{"compound": "an isolated pair of neutral S and W atoms", "system": "lowest electronic state found, classical scattering by the repulsive part of the potential, by centre-of-mass energy", "method": "scalar-relativistic MP2", "remark": "not checked against measurements; less sure, as one determinant describes the pair poorly", "diffusion cross-section Q⁽¹⁾ at E = 100 eV [Å²]": 4.00, "diffusion cross-section Q⁽¹⁾ at E = 300 eV [Å²]": 2.50, "diffusion cross-section Q⁽¹⁾ at E = 1000 eV [Å²]": 1.33}
{"compound": "gaseous TeHMe", "system": "name: hydrido(methyl)tellurium", "method": "r²SCAN-D4//ωB97X-D3(BJ)", "remark": "not checked against measurements", "IE_v [eV]": 8.29, "adiabatic ionization energy [eV]": 8.27}
{"compound": "the gas-phase dissociation GeCl3(OPh)⁻ → GeCl3⁻ + OPh", "method": "ωB97M-V//ωB97X-D3(BJ)", "remark": "not checked against measurements", "reaction energy for dissociation at 0 K [eV]": 0.76}
{"compound": "amorphous In-Zn mixed oxide with a molar In-to-Zn ratio of 1:3", "system": "O atom (bonded to 3 Zn; to 4 Zn without the defect; 3.32 Å from the defect) at an O vacancy (charge 0; the missing O was bonded to 2 In and 2 Zn; nearest metals In at 1.7 Å, Zn at 2.3 Å, In at 2.5 Å, Zn at 2.6 Å and Zn at 3.1 Å)", "method": "HSE06 on r²SCAN geometries", "remark": "such values missed their lab check; a learned potential made the glass; it may ionize in a larger cell; includes a lasting rearrangement of the glass", "¹⁷O quadrupolar coupling constant C_Q [MHz]": 4.47}
{"compound": "low-density a-InGaZnO4 (ρ = 4.75 g/cm³)", "system": "Zn atom (bonded to 4 O; to 5 O without the defect; 2.75 Å from the defect) at an O vacancy holding one H (charge +1; as H on metal; the missing O was bonded to 2 In, 1 Ga and 1 Zn; nearest metals Ga at 2.0 Å, In at 2.0 Å, In at 2.5 Å, Zn at 2.8 Å and Zn at 3.5 Å)", "method": "r2SCAN", "remark": "such values missed their lab check; a learned potential made the glass", "⁶⁷Zn NMR quadrupolar coupling parameter C_Q [MHz]": -44.4, "quadrupolar asymmetry": 0.86}
{"compound": "YAu2", "space_group": "I4/mmm", "system": "averaged over orientations, single crystal with fully diffuse surfaces", "method": "r²SCAN + a Boltzmann size-effect model", "remark": "not checked against measurements; its bulk resistivity comes from a calculation that missed its lab check", "ρ_film (5 nm, 295 K) [μΩ-cm]": 26.0, "ρ_film (10 nm, 295 K) [μΩ-cm]": 18.9, "ρ_film (20 nm, 295 K) [μΩ-cm]": 14.9, "ρ_film (50 nm, 295 K) [μΩ-cm]": 12.4}
{"compound": "splitting of surface-bound MoO2NCl into surface-bound MoO2N and one chlorine adatom on the (001) face of beta-Mo2N terminated by molybdenum and nitrogen", "method": "optB88-vdW//rev-vdW-DF2", "remark": "the same calculation in rev-vdW-DF2 missed its lab check", "forward activation barrier from the adsorbed reactant [eV]": 0.12}
{"compound": "Ca2Pt2Ge", "space_group": "C2/c", "system": "r2SCAN structure, axes b < c < a", "method": "LAK + Boltzmann transport with a constant mean free path", "remark": "the same calculation in r2SCAN missed its lab check; the mean Hall coefficient's sign depends on the scattering that is assumed; so anisotropic that a polycrystal's value can lie far from the mean", "ordinary Hall coefficient R0 in the weak-field limit at 295 K, averaged over directions (negative for electron-like carriers) [×10⁻¹⁰ m³/C]": 0.085}
{"compound": "bare W(110) slab", "system": "reaction SiH2(NEt2)2 → SiH(NEt2)2* + H* (SiH2(NEt2)2 = bis(diethylamino)silane) at a full inhibitor layer of (dimethylamino)trimethylsilane (bound by SiMe3(NMe2) → SiC5H14N* + ½ H2; 2.0 per nm²), less one molecule per cell,, 1.48 nm² cell", "method": "r²SCAN+rVV10", "remark": "not checked against measurements", "saddle-point energy relative to the isolated reactants [eV]": -3.63, "ETS − EIS, with the adsorbed state as initial state (IS) [eV]": 0.02, "ETS(inhibited) − ETS(uninhibited), each at its best site [eV]": 0.32, "E(adsorbed products) − E(separated reactants) [eV]": -3.88}
{"compound": "amorphous SiO2 film surface with an areal OH density of 4.1/nm²", "system": "dicobalt hexacarbonyl tert-butylacetylene adsorbed, 1.45 nm² cell", "method": "r²SCAN+rVV10", "remark": "not checked against measurements; one patch of a glass that a learned potential made; the slab has a lower form", "adsorption energy of the intact molecule, negative when bound [eV]": -1.11}
{"compound": "an isolated pair of neutral Cs and Os atoms", "system": "lowest electronic state found, spin-unrestricted", "method": "scalar-relativistic r²SCAN", "net number of unpaired spins at a separation of 2.6 Å": 3}
{"compound": "the gas-phase dissociative ionization e⁻ + CO(OH)2 → C(OH)2 + O⁺ + 2 e⁻", "system": "parent molecule: carbonic acid", "method": "B2GP-PLYP-D3(BJ)//ωB97X-D3(BJ)", "remark": "this method's mean absolute error is over its lab check's limit", "thermodynamic threshold energy at 0 K [eV]": 20.34}
{"compound": "electron attachment to an isolated SiH3(NCO) molecule with dissociation into neutral SiH3 and the NCO⁻ anion", "method": "B2GP-PLYP-D3(BJ)//ωB97X-D3(BJ)", "remark": "not checked against measurements", "thermodynamic threshold energy at 0 K [eV]": 1.46}
{"compound": "bare RuAl(110)", "system": "surface Ru atom (bonded to 6 Al and 4 Ru, and to Si and Cl of the adsorbate; 0.2 Å above the adsorbate-free surface's top heavy atom) beside reacted SiMe3Cl (split into C2H6Si (on Ru), CH3 (on Ru) and Cl (on Al and Ru)), coverage 1.00 per nm²", "method": "RPBE ΔSCF on r²SCAN+rVV10 geometries", "remark": "its lab check passed, but had no case like this; its calibration, in a metal, may not carry over; other products may be lower", "ruthenium 3d5/2 electron binding energy below the Fermi level after calibration against a single experimental peak [eV]": 278.98}
{"compound": "wurtzite GaN", "space_group": "P6_3mc", "system": "F interstitial next to the F interstitial (F_i–F_i), in its lowest form at each charge", "method": "HSE06", "remark": "not checked against measurements", "relaxation volume of the defect with charge -2, electron chemical potential at the VBM [Å^3]": 17.4, "trace of the relaxation volume tensor for q = -2, EF at the CBM [Å^3]": 5.2, "formation energy shift per percent of tensile biaxial (001) strain, q = -2, at EF = EV [meV/%]": -174, "strain derivative of the defect formation energy for uniaxial stress along [100] (tensile strain positive), charge state -2, EF at the VBM, minimum over defect orientations [meV/%]": -66, "maximum strain derivative of the defect formation energy over orientations, uniaxial tension along [100], charge state -2, Fermi level at the VBM [meV/%]": -47}
{"compound": "silicon-doped rocksalt AlN, dopant site fraction 18.8%, compensating cation-vacancy site fraction 6.25%", "system": "stress-free, one quasi-random Al36Si9N48 cell", "method": "LDA", "remark": "not checked against measurements", "a [Å]": 3.982}
{"compound": "antiparallel HfSe2 homobilayer with the stacking sequence AbC AcB", "system": "sites lettered from the bottom, anions in capitals", "method": "optB86b-vdW", "remark": "not checked against measurements", "computed band-gap energy [eV]": 0.40}
{"compound": "BaCd11", "space_group": "I4_1/amd", "system": "r2SCAN structure", "method": "r2SCAN", "average carrier speed at the Fermi level [×10⁵ m/s]": 8.46}
{"compound": "Ru(0001) with a quarter monolayer of atomic oxygen adsorbed at hcp hollows in a (2×2) arrangement", "system": "C atom (bonded to 3 H and C) of intact adsorbed RuCpEt(CO)2, coverage 0.99 per nm²", "method": "r²SCAN on r²SCAN+rVV10 geometries", "remark": "at best metastable, as a reacted form is lower", "ground-state q_Bader(C) [e]": 0.02}
{"compound": "gaseous ReCl5", "system": "name: rhenium pentachloride", "method": "ωB97X-D3(BJ)", "zero-point energy correction [eV]": 0.190, "minimum harmonic frequency ω_min [1/cm]": 89, "highest harmonic frequency [1/cm]": 447}
{"compound": "gas-phase dissociative ionization e⁻ + InMe(Me-amd) → In(Me-amd) + CH3⁺ + 2 e⁻", "system": "Me-amd: N,N'-dimethylacetamidinato", "method": "ωB97M-V//ωB97X-D3(BJ)", "remark": "not checked against measurements", "thermodynamic threshold energy at 0 K [eV]": 10.67}
{"compound": "gas-phase ion-pair formation e⁻ + i-C3F7 → C3F6⁺ + F⁻ + e⁻", "system": "parent molecule: heptafluoroisopropyl radical", "method": "PBE0-D3(BJ)//ωB97X-D3(BJ)", "remark": "not checked against measurements", "thermodynamic threshold energy at 0 K [eV]": 9.87}
{"compound": "baddeleyite (ZrO2)", "system": "Si at the Zr position next to the H interstitial (Si_Zr–H_i), charge -1, C1 symmetry, local vibrational mode: the 3rd highest of 6", "method": "RPBE at r²SCAN's lattice", "remark": "its lab check passed, but had no case like this", "harmonic wavenumber [1/cm]": 918}
{"compound": "gas-phase ion-pair formation e⁻ + WCl5(NHMe2) → WCl5⁻ + HNMe2⁺ + e⁻", "method": "ωB97M-V//ωB97X-D3(BJ)", "remark": "not checked against measurements", "thermodynamic threshold energy at 0 K [eV]": 5.98}